Computed values

Co2Ge3O8 in C2/m by DFT-HSE06 => computed widest gap near the Fermi level 3.638 eV, computed gap between filled and empty levels 3.638 eV, largest spin moment on one atom 2.726 μB
Pb5SnSe5S in Pm by DFT-r2SCAN => energy of formation -0.63 eV per atom
Li3PS4 in I-42m by DFT-PBEsol => elastic constant C33 39.67 GPa, elastic constant C44 19.28 GPa, Poisson's ratio (Hill average) 0.340, longitudinal speed of sound in a polycrystal 5.139 km/s, transverse speed of sound in a polycrystal 2.533 km/s, elastic Debye temperature 316.6 K
Sr3Mn2O7 in I4/mmm, Re-on-Mn substitution (ReMn), 1 in 8 by DFT-PBEsol (remark: not the ground state; doubtful: the moment doesn't fit the electron count, so bands are partly filled on this k-mesh) => density of states within about 0.4 eV of the Fermi level 0.160 states/eV per atom, spin polarisation near the Fermi level -4.63 %, net spin moment of the cell 20.93 μB, largest spin moment on one atom 2.660 μB
Ca4FePtO8 in Cmmm by DFT-r2SCAN => density of states within about 0.4 eV of the Fermi level 0.231 states/eV per atom, spin polarisation near the Fermi level 8.23 %, largest spin moment on one atom 3.313 μB
Fe5Co3 in I4/mmm, (100) slab, 4.0 Å film by DFT-HSE06 (remark: doubtful: it includes the strain energy of another functional's geometry) => surface energy 2.44 J/m²
D0c Pt3Al, Pb-on-Al substitution (PbAl), 1 in 8 by DFT (LDA) => density of states within about 0.4 eV of the Fermi level 0.532 states/eV per atom
La6CN2 in P-1 by DFT-r2SCAN (remark: doubtful: it includes the strain energy of another functional's geometry) => energy of formation -0.78 eV per atom
Ag2HgBr4 in I-42m by DFT-HSE06 => computed widest gap near the Fermi level 2.526 eV, computed gap between filled and empty levels 2.526 eV
Sn2SiGe3 in I-4m2, (100) slab, 4.2 Å film, hydrogen-capped by DFT-HSE06 (remark: doubtful: this k-mesh is coarse for a metal) => ionization potential 5.08 eV
Y2Pt3AuGa4 in P-4m2, neutral Pt vacancy (VPt) (5-fold site), 30-atom cell, from the pure elements by DFT-PBEsol => defect formation energy 2.12 eV
Zn2Cd2S3Se in Pmm2 by DFT-PBEsol => shear modulus (Hill average) 23.14 GPa, Young's modulus (Hill average) 62.21 GPa, Poisson's ratio (Hill average) 0.344, longitudinal speed of sound in a polycrystal 4.473 km/s, transverse speed of sound in a polycrystal 2.182 km/s, elastic Debye temperature 257.9 K